Formula	Case	Functional	Transition-state Al–C bond length for the bond being broken [angstrom]	TS imaginary mode frequency with a frozen slab (absolute value) [cm⁻¹]	net Bader charge of the adsorbate at the transition state [e]	ΔZPE‡ (forward) [eV]
splitting of Al(CH3)Cl* into AlCl* and CH3* on Al-terminated γ-TiAl(110)	-	rev-vdW-DF2	2.56	74	-0.95	-0.01
the reaction Al(CH3CH(CH2)CH3)(CH2CHCH2)* → Al(CH3CH(CH2)CH3)* + CH2CHCH2* on Al/Ir-terminated IrAl(110)	-	rev-vdW-DF2	3.00	116	0.53	-0.01
reaction AlCpCl2* → AlCl2* + (Cp)* on Al-terminated θ-CuAl2(001)	-	rev-vdW-DF2	3.22	53	-2.58	-0.05
reaction Al(dmap)(CH3)* → Al(dmap)* + CH3* on Al/Ni-terminated NiAl(110)	dmap: 1-dimethylamino-2-propoxide	rev-vdW-DF2	2.70	94	0.36	-0.04